Computed values

When Mo(CH2CHCHCH2)3(g) + 3 CH3OH(g) → Mo(s) + 6 C2H4(g) + 3 HCHO(g) is calculated with ωB97M-V with measured sublimation enthalpies (remark: this method missed its lab check), the reaction enthalpy at 298 K is 1.96 eV. When the reaction Ru(Me-amd)2(CO)2(g) + 2 H2O(g) → Ru(s) + 2 CH3NC(CH3)NCH2(g) + 2 CO2(g) + 3 H2(g) (Me-amd: N,N'-dimethylacetamidinate) is calculated with ωB97M-V with measured sublimation enthalpies (remark: this method missed its lab check), the reaction enthalpy at 298 K is 2.29 eV. When the reaction Ta(N(CH3)2)5(g) + 3/2 [AlI3]2(g) + 2 H2(g) → Al3Ta(s) + 5 CH3NCH2(g) + 9 HI(g) is calculated with ωB97M(2) with measured sublimation enthalpies and rev-vdW-DF2's formation energy of the solid (remark: the same calculation in ωB97M-V missed its lab check), the reaction enthalpy at 298 K is 15.69 eV. When the reaction 5 Ta((CH3)3CN)(N(CH3)2)3(g) + 29/2 Si2Cl6(g) → Ta5Si3(s) + 5 CH3C(CH2)CH3(g) + 10 CH3NCH2(g) + 26 SiCl2(g) + 10 HCN(g) + 35 HCl(g) is calculated with ωB97M-V with measured sublimation enthalpies and rev-vdW-DF2's formation energy of the solid (remark: this method missed its lab check), the reaction enthalpy at 298 K is 92.78 eV. When the reaction 2 Co(CO)3(NO)(g) + 1/2 Si2Cl6(g) + 13/2 H2(g) → Co2Si(s) + 6 CO(g) + 3 HCl(g) + 2 NH3(g) + 2 H2O(g) is calculated with ωB97M(2) with measured sublimation enthalpies and rev-vdW-DF2's formation energy of the solid (remark: the same calculation in ωB97M-V missed its lab check), the reaction enthalpy at 298 K is 1.42 eV. When the reaction Ti(C6H6)2(g) + 3/2 [AlCl3]2(g) + 9/2 H2(g) → Al3Ti(s) + 2 C6H6(g) + 9 HCl(g) is calculated with ωB97M(2) with measured sublimation enthalpies and rev-vdW-DF2's formation energy of the solid (remark: the same calculation in ωB97M-V missed its lab check), the reaction enthalpy at 298 K is 9.70 eV. We ran CCSD(T) with measured sublimation enthalpies and rev-vdW-DF2's formation energy of the solid on the reaction Ir(C2H4)2Cp(g) + 2 Al(CH3)3(g) → IrAl(s) + AlCp(g) + 7/2 C2H4(g) + 3 CH4(g) and found that its reaction enthalpy at 298 K is -1.20 eV. When the reaction TaCp(CO)4(g) + Si2H6(g) → TaSi2(s) + 5/2 C2H4(g) + 4 CO(g) + 1/2 H2(g) is calculated with CCSD(T) with measured sublimation enthalpies and rev-vdW-DF2's formation energy of the solid, the reaction enthalpy at 298 K is 0.18 eV. We ran CCSD(T) with measured sublimation enthalpies and rev-vdW-DF2's formation energy of the solid on the reaction Nb(CH3O)5(g) + 2 SiH3N(CH3)2(g) → NbSi2(s) + 2 CH3NCH2(g) + 5 CO(g) + 23/2 H2(g) and found that its reaction enthalpy at 298 K is 8.10 eV. When the reaction Ni(iPr-dad)2(g) + 1/2 Si2H6(g) → NiSi(s) + 10/3 CH3CHCH2(g) + 2 CH3CN(g) + 2 HCN(g) + 7/2 H2(g) (iPr-dad: 1,4-diisopropyl-1,4-diazabutadiene) is calculated with ωB97M-V with measured sublimation enthalpies and rev-vdW-DF2's formation energy of the solid (remark: this method missed its lab check), the reaction enthalpy at 298 K is 3.61 eV. We ran CCSD(T) with measured sublimation enthalpies and rev-vdW-DF2's formation energy of the solid on the reaction RhCp(CO)2(g) + 17/14 Al(CH3)3(g) + 1/2 H2(g) → RhAl(s) + 3/14 Al(CH3)2Cp(g) + CpH(g) + 2 CO(g) + 15/7 CH4(g) and found that its reaction enthalpy at 298 K is -2.19 eV. We ran ωB97M-V with measured sublimation enthalpies and rev-vdW-DF2's formation energy of the solid on the net ALD reaction TiF4(g) + 8 SiH3Cl(g) → TiSi2(s) + 12 H2(g) + 2 SiF2(g) + 4 SiCl2(g) (remark: this method missed its lab check) and found that its reaction enthalpy at 298 K is 6.00 eV. We ran ωB97M(2) with measured sublimation enthalpies on the reaction Ir(C2H4)2(acac)(g) + 47/4 O2(g) → Ir(s) + 9 CO2(g) + 15/2 H2O(g) (acac: acetylacetonate) (remark: the same calculation in ωB97M-V missed its lab check) and found that its reaction enthalpy at 298 K is -51.44 eV. When the reaction Pt(acac)2(g) + 2 SiH3Cl(g) → PtSi(s) + 2 CH3C(O)CHCCH2(g) + SiCl2(g) + 2 H2(g) + 2 H2O(g) (acac: acetylacetonate) is calculated with ωB97M(2) with measured sublimation enthalpies and rev-vdW-DF2's formation energy of the solid (remark: the same calculation in ωB97M-V missed its lab check), the reaction enthalpy at 298 K is 1.98 eV. We ran ωB97M(2) with measured sublimation enthalpies on the reaction Rh(CH2CHCH2)3(g) + 51/4 O2(g) → Rh(s) + 9 CO2(g) + 15/2 H2O(g) (remark: the same calculation in ωB97M-V missed its lab check) and found that its reaction enthalpy at 298 K is -56.80 eV. When the reaction 3 Rh(acac)(CO)2(g) + 4/3 Si3H8(g) → Rh3Si4(s) + 3 CH3CCH(g) + 3 CH2CO(g) + 6 CO(g) + 23/6 H2(g) + 3 H2O(g) (acac: acetylacetonate) is calculated with CCSD(T) with measured sublimation enthalpies and rev-vdW-DF2's formation energy of the solid, the reaction enthalpy at 298 K is 3.50 eV. We ran ωB97M(2) with measured sublimation enthalpies and rev-vdW-DF2's formation energy of the solid on the reaction 6 Al(CH3CH(CH2)CH3)3(g) + Ru(CO)5(g) → RuAl6(s) + 9 CH3CH(CH3)CH3(g) + 9 CH3C(CH2)CH3(g) + 5 CO(g) (remark: the same calculation in ωB97M-V missed its lab check) and found that its reaction enthalpy at 298 K is 0.80 eV. When the reaction RuCp2(g) + Al(CH3)3(g) + 1.265 H2(g) → RuAl(s) + 37/17 CpH(g) + 36/17 CH4(g) is calculated with ωB97M(2) with measured sublimation enthalpies and rev-vdW-DF2's formation energy of the solid (remark: the same calculation in ωB97M-V missed its lab check), the reaction enthalpy at 298 K is -1.14 eV. We ran CCSD(T) with measured sublimation enthalpies and rev-vdW-DF2's formation energy of the solid on the reaction 3 Ir(EtCp)(cod)(g) + 5 SiH2Cl2(g) → Ir3Si5(s) + 3 cyclo[C(CHCH3)CHCHCHCH](g) + 3 CHCCCH(g) + 6 C2H2(g) + 21/2 H2(g) + 10 HCl(g) (cod: 1,5-cyclooctadiene) and found that its reaction enthalpy at 298 K is 31.93 eV. We ran ωB97M(2) with measured sublimation enthalpies and rev-vdW-DF2's formation energy of the solid on the reaction 1/2 [ScCl3]2(g) + 3 [AlI3]2(g) + 6 H2(g) → Al3Sc(s) + 3 AlClI2(g) + 12 HI(g) (remark: the same calculation in ωB97M-V missed its lab check) and found that its reaction enthalpy at 298 K is 14.90 eV. When the reaction 3 MoH2Cp2(g) + SiH3N(CH3)2(g) → Mo3Si(s) + 6 CpH(g) + CH3NCH2(g) + 2 H2(g) is calculated with ωB97M-V with measured sublimation enthalpies and rev-vdW-DF2's formation energy of the solid (remark: this method missed its lab check), the reaction enthalpy at 298 K is -1.13 eV. We ran ωB97M(2) with measured sublimation enthalpies and rev-vdW-DF2's formation energy of the solid on the reaction 2 MoOCl4(g) + 7/4 Si2H6(g) → MoSi2(s) + MoO2Cl2(g) + 3/2 SiCl4(g) + 21/4 H2(g) (remark: the same calculation in ωB97M-V missed its lab check) and found that its reaction enthalpy at 298 K is -7.46 eV. When the reaction 2 RuCp2(g) + 3 SiH2I2(g) → Ru2Si3(s) + 10 C2H2(g) + 3 H2(g) + 3 I2(g) is calculated with CCSD(T) with measured sublimation enthalpies and rev-vdW-DF2's formation energy of the solid, the reaction enthalpy at 298 K is 19.81 eV. We ran CCSD(T) with measured sublimation enthalpies and rev-vdW-DF2's formation energy of the solid on the reaction Ni(CH2CHCH2)2(g) + 3 Al(CH3)3(g) → NiAl3(s) + 15/2 C2H2(g) + 11 H2(g) and found that its reaction enthalpy at 298 K is 16.24 eV.